Simulation summary

Within r2SCAN, an O atom (bonded to 2 In, 1 Ga and 1 Zn; 3.11 Å from the defect) at an O vacancy holding two H (charge +2; as one H on metal and a hydroxyl; the missing O was bonded to 2 In, 1 Ga and 1 Zn; nearest metals Ga at 2.0 Å, In at 2.2 Å, Zn at 2.5 Å, In at 2.5 Å and Zn at 3.2 Å) in InGaZnO4 with an amorphous structure (remark: not checked against measurements; a learned potential made the glass; without the cell's charged background, about 0.2 eV higher per unit of positive charge; with the core hole its sign may differ) is found to have an O 1s BE shift (initial state only) vs. mean O BE of the defect-free film of 0.67 eV and a defect-induced initial-state shift in the O 1s binding energy of the same atom of 0.09 eV.